First-principles data

* monoclinic Ta2Hf6Si2GeC (C2, no. 5): BLYP (remark: doubtful: it includes the strain energy of another functional's geometry) alloy formation enthalpy from the Aem2 parent compounds Hf3TaSiGe and Hf3TaSiC 50.01 meV atom⁻¹